DFT results

[rev-vdW-DF2] monoclinic SnGeSe2 (P21/m), nanosheet, thickness 1 layer: heat of formation = -0.2 eV per atom
[HSE06@PBE] zinc blende GaN (F-43m), (1 1 0) surface plane, 11.1 Å thick: electron affinity χ = 3.8 eV; vs experimental value: GaN (P63mc): electron affinity 4.1 eV (n-type)
[DFT (PBEsol)] tetragonal LaPd2Ge2 (I4/mmm), (1 0 0) surface plane, 4.3 Å thick: average nearest-neighbor distance = 2.550 Å, extent of the slab's atomic coordinates along the surface normal = 2.637 Å, minimum nearest-neighbour distance = 2.473 Å
[DFT (PBEsol)] 4H-SiC (P63mc), N substituting for C (site 2 of 2), 1 in 16: substitutional energy = -0.3 eV